Formula & Symmetry & System & Theory & Remark & E$_{surf}$ [J/m2] \\
\hline
SrCaGa2 & Amm2 & (010) surface, 4.1 Å film & r²SCAN & doubtful: it includes the strain energy of another functional's geometry & 0.63 \\
SrBeSbH & No. 156 & (11-20) surface, 16.8 Å thick film & GGA-PBEsol & - & 0.85 \\
Rb$_{2}$LiAs & No. 63 & (010) surface, 12.3 Å thick film & GGA-PBEsol & - & 0.55 \\
AgSnInSe$_{3}$ & No. 63 & (110) surface, 11.3 Å thick film & HISS & doubtful: it includes the strain energy of another functional's geometry & 0.31 \\
LaYIrGa & No. 38 & (010) surface, 10.4 Å thick film & HSE & doubtful: it includes the strain energy of another functional's geometry & 0.97 \\
PdNiSn$_{2}$ & No. 164 & (10-10) surface, 13.9 Å thick film & BEEF-vdW & doubtful: it includes the strain energy of another functional's geometry & 0.99 \\
ScAuIn & P63/mmc & (10-10) surface, 4.1 Å film & SOGGA & doubtful: it includes the strain energy of another functional's geometry & 1.46 \\
Cs$_{2}$AgGaCl$_{6}$ & No. 225 & (110) surface, 10.8 Å thick film & r²SCAN+SOC & doubtful: it includes the strain energy of another functional's geometry & 0.22 \\